Computed values

1. Cd2ZnS3 in P3m1, No. 156: HSE03 calculated energy band gap 2.15 eV